Computed values

CuTb2KS4 (Cmcm, #63)
functional: r2SCAN meta-GGA
remark: without LO-TO splitting
highest phonon wavenumber at q = 0 (without LO–TO splitting): 331 1/cm

MoCu3La4O12 (P2_1/m, #11)
functional: r2SCAN meta-GGA
energy above hull (E_hull): 21 meV atom⁻¹
E_coh: 5.93 eV per atom
mass density: 5.75 g cm⁻³

BaZr2F10 (C2/c), electrons
functional: r2SCAN with spin–orbit coupling
Seebeck coefficient S at T = 600 K and doping concentration 1e+18 cm⁻³: -740 uV/K
Seebeck coefficient S at T = 600 K and doping concentration 1e+19 cm⁻³: -542 uV/K
Seebeck coefficient S at T = 600 K and doping concentration 1e+20 cm⁻³: -343 uV/K
Seebeck coefficient S at T = 600 K and doping concentration 1e+21 cm⁻³: -148 uV/K

RuFeBa4O8 (Cmmm, #65), 300 K
functional: r2SCAN+U
median mean free path of heat-carrying phonons: 49 nm
median v_g (heat carriers): 2.6 km/s
median lifetime of the phonons responsible for heat conduction: 15 ps

MgPbO3 (R3c, #161), 300 K
functional: r2SCAN meta-GGA
50% quantile of the κ_L-weighted phonon frequency distribution: 58 1/cm
90% quantile of the κ_L-weighted phonon frequency distribution: 114 1/cm

Sr2NF (R-3m, #166)
functional: r2SCAN meta-GGA
square root of the per-axis mean-square displacement (MSD) of Sr at 0 K: 0.041 angstrom
square root of the per-axis mean-square displacement (MSD) of N at 0 K: 0.063 angstrom
square root of the per-axis mean-square displacement (MSD) of F at 0 K: 0.076 angstrom

BaB2S4 (P2_1/c, #14), 300 K
functional: r2SCAN meta-GGA
50% quantile of the κ_L-weighted phonon frequency distribution: 41 1/cm
90% quantile of the κ_L-weighted phonon frequency distribution: 285 1/cm

Ga2SbAs (I-42d)
functional: r2SCAN+rVV10
thermal pressure slope ∂P_th/∂T along a at room temperature: 1.2 MPa/K
compressive thermal stress along b per unit temperature rise in a fixed cell at room temperature: 1.2 MPa/K
c-axis thermal pressure coefficient at room temperature: 1.2 MPa/K

CdBeGe2P4 (I-4, #82)
functional: r2SCAN meta-GGA
largest linear electro-optic coefficient: 2.64 pm/V
maximum electro-optic figure of merit n³r: 88.4 pm/V
maximum n³r/ε with ε along the applied field: 7.29 pm/V

stannite GaZn2CuS4, mobile holes (h⁺)
functional: r2SCAN with spin–orbit coupling
Seebeck coefficient S at room temperature and doping concentration 1e+18 cm⁻³: 586 uV/K
Seebeck coefficient S at room temperature and doping concentration 1e+19 cm⁻³: 393 uV/K
Seebeck coefficient S at room temperature and doping concentration 1e+20 cm⁻³: 224 uV/K
Seebeck coefficient S at room temperature and doping concentration 1e+21 cm⁻³: 98 uV/K

RuSbS (P2_1/c, #14)
functional: r2SCAN meta-GGA
ruthenium phonon band centre: 211 1/cm
antimony phonon band centre: 156 1/cm
sulfur phonon band centre: 321 1/cm

tetragonal AuCsI3 perovskite, electrons as charge carriers
functional: HSE06 with spin–orbit coupling
Seebeck coefficient S at T = 600 K and doping concentration 1e+18 cm⁻³: -561 uV/K
Seebeck coefficient S at T = 600 K and doping concentration 1e+19 cm⁻³: -371 uV/K
Seebeck coefficient S at T = 600 K and doping concentration 1e+20 cm⁻³: -177 uV/K
Seebeck coefficient S at T = 600 K and doping concentration 1e+21 cm⁻³: -42 uV/K

TcK2Cl6 (Fm-3m, #225)
functional: r2SCAN+rVV10
remark: has imaginary modes
most imaginary phonon frequency: -24 1/cm
phonon cut-off frequency ν_max: 368 1/cm
highest LO phonon frequency at Γ: 360 1/cm

CaGeF6 (Fm-3m, #225), electrons as charge carriers
functional: HSE06 with spin–orbit coupling
Seebeck coefficient S at T = 600 K and doping concentration 1e+18 cm⁻³: -527 uV/K
Seebeck coefficient S at T = 600 K and doping concentration 1e+19 cm⁻³: -330 uV/K
Seebeck coefficient S at T = 600 K and doping concentration 1e+20 cm⁻³: -149 uV/K
Seebeck coefficient S at T = 600 K and doping concentration 1e+21 cm⁻³: -40 uV/K

CaLaAl3O7 (Cmm2)
functional: r2SCAN meta-GGA
powder d_eff: 0.16 pm/V
maximum second-order NLO coefficient d for co-polarized fundamental and SH waves: 0.23 pm/V
Miller coefficient: 0.017 pm/V

Zn4RbP3 (P4/mmm, #123)
functional: r2SCAN meta-GGA
square root of the per-axis mean-square displacement (MSD) of Rb at 0 K: 0.056 angstrom
square root of the per-axis mean-square displacement (MSD) of Zn at 0 K: 0.051 angstrom
square root of the per-axis mean-square displacement (MSD) of P at 0 K: 0.052 angstrom

Al2SeO6 (Pnnm, #58), mobile holes (h⁺)
functional: r2SCAN with spin–orbit coupling
Seebeck coefficient S at T = 900 K and doping concentration 1e+18 cm⁻³: 730 uV/K
Seebeck coefficient S at T = 900 K and doping concentration 1e+19 cm⁻³: 532 uV/K
Seebeck coefficient S at T = 900 K and doping concentration 1e+20 cm⁻³: 335 uV/K
Seebeck coefficient S at T = 900 K and doping concentration 1e+21 cm⁻³: 151 uV/K

MgPSe2S (C2/m, #12), 600 K
functional: r2SCAN+rVV10
median mean free path of heat-carrying phonons: 30 nm
median v_g (heat carriers): 2.8 km/s
median lifetime of the phonons responsible for heat conduction: 9.5 ps

Er6CsCI12 (R-3, #148)
functional: r2SCAN+rVV10
cesium phonon band centre: 39 1/cm
erbium phonon band centre: 104 1/cm
carbon phonon band centre: 268 1/cm
iodine phonon band centre: 83 1/cm

SrGeSe2 (Pmc2_1, #26)
functional: r2SCAN+rVV10
strontium phonon band centre: 115 1/cm
germanium phonon band centre: 137 1/cm
selenium phonon band centre: 129 1/cm

SrC2-II (C2/c, #15)
functional: r2SCAN meta-GGA
square root of the per-axis mean-square displacement (MSD) of Sr at 0 K: 0.045 angstrom
square root of the per-axis mean-square displacement (MSD) of C at 0 K: 0.077 angstrom

Ba2Sc2(B2O5)(BO3)2 (C2/c), holes
functional: HSE06 with spin–orbit coupling
peak τ-scaled power factor σS²/τ at room temperature: 9.6 ×10¹⁰ W/(m K² s)
peak τ-scaled power factor σS²/τ at 600 K: 14 ×10¹⁰ W/(m K² s)
peak τ-scaled power factor σS²/τ at 900 K: 13 ×10¹⁰ W/(m K² s)

Ni3Te2 (P2_1/m, #11)
functional: r2SCAN meta-GGA
remark: without LO-TO splitting
highest phonon wavenumber at q = 0 (without LO–TO splitting): 238 1/cm

RuGa2 (Fddd)
functional: r2SCAN with spin–orbit coupling
remark: The undoped crystal's own electrons and holes change the coefficient by 10 μV/K or more up to 10¹⁹ per cm³ at 600 K and up to 10¹⁹ at 900 K, and the second set's often at heavier doping and lower temperature too. Those values hang on the gap, and on giving electrons and holes the same relaxation time. HSE06 gives these bands a gap of 0.59 eV
undoped electrical conductivity over relaxation time at room temperature: 0.018 ×10¹⁸ per Ω m s
undoped electrical conductivity over relaxation time at 600 K: 0.60 ×10¹⁸ per Ω m s
undoped electrical conductivity over relaxation time at 900 K: 2.4 ×10¹⁸ per Ω m s